Computed values

Within DFT-r2SCAN, orthorhombic intermetallic Pd5Pt6In (Immm, #71) is found to have a real part of the dielectric constant at a wavelength of 633 nm of -18 and an ε2 at 633 nm of 20.
orthorhombic calcium lanthanum sulfide CaLa3S4 (Cmmm, #65) was studied in DFT-r2SCAN, where its density of electronic states at εF equals 0.44 per eV per atom.
monoclinic NaNi(CO3)(SO4) (P21, #4) was studied in r2SCAN+U, where its me* (⊥ bc) equals 12 m_e.
Within r2SCAN+rVV10, triclinic yttrium iron bromide Y6FeBr10 (P-1, #2) is found to have a depth of the other spin channel's band edge below the valence band maximum of 0.25 eV and an E_CBM(opposite spin) − E_CBM of 0.79 eV.
Within r2SCAN+rVV10, C10H12O4 (P-1) is found to have a bulk elastic modulus of 14 GPa.
Within DFT-r2SCAN, monoclinic strontium silver copper selenide SrAgCuSe2 (C2/m, #12) (remark: elastically unstable) is found to have a D_calc of 6.09 g/cm³.
Within r2SCAN+rVV10, Pb2U3Se8 (C2/m) is found to have a net magnetic moment μ of 0.46 μB per atom.
Within r2SCAN+rVV10, tetragonal intermetallic CsKCa2Bi2 (P4mm, #99) is found to have an absolute value of the nuclear quadrupole coupling constant of potassium of 0.262 MHz, a highest K NQR frequency of 0.131 MHz, a Vzz(Ca) of 1.44 ×10²¹ V/m², an EFG asymmetry (Ca) of 0.09, an absolute value of the nuclear quadrupole coupling constant of calcium of 1.42 MHz and a highest Ca NQR frequency of 0.305 MHz.
orthorhombic Mg2PSe (Cmmm, #65) was studied in DFT-r2SCAN, where its electron density-of-states effective mass equals 0.51 m_e, its effective density of states for electrons at room temperature equals 9.1e+18 per cm³, its splitting between the lowest and second-lowest conduction bands equals 0.86 eV, its effective mass of a hole (m*h) equals 0.89 m_e, its valence band DOS mass equals 2.1 m_e and its effective density of states in the valence band at room temperature equals 7.5e+19 per cm³.
Within DFT-r2SCAN, Ca2LaNi2Pt7 (R-3m) is found to have a N(EF) with SOC of 0.51 per eV per atom and an atomization energy per atom with SOC of 5.27 eV per atom.
Within r2SCAN+U, CoNb2(P2O7)3 (P21/c) is found to have a bulk elastic modulus of 38 GPa.
Within r2SCAN+U, tetragonal scandium tantalum vanadium oxide ScTaVO6 (P42nm, #102) is found to have a Vzz(Sc) of 2.87 ×10²¹ V/m², an EFG asymmetry (Sc) of 0.78, an absolute value of the nuclear quadrupole coupling constant of scandium of 15.2 MHz, a highest Sc NQR frequency of 3.05 MHz, a Vzz(Ta) of 17.4 ×10²¹ V/m² and an EFG asymmetry (Ta) of 0.17.
Within DFT-r2SCAN, SiO2 (P6322) is found to have an average Bader charge of Si of 3.37 e and an average Bader charge of O of -1.69 e.
trigonal bismuth scandium sulfide BiScS2 (P3m1, #156) was studied in r2SCAN+rVV10, where its color coordinate L* equals 67, its CIELAB a* (+ red, − green) equals -7, its CIE 1976 b* coordinate equals 5 and its CIELAB chroma C* equals 8.
monoclinic silver aluminum selenide Ag3AlSe3 (P21/c, #14) was studied in r2SCAN + spin-orbit coupling, where its r2SCAN Eg w/ SOC equals 1.31 eV.
Mg2Mn3O8 (C2/m) was studied in r2SCAN+U, where its elastic stiffness constant C46 equals -11.5 GPa.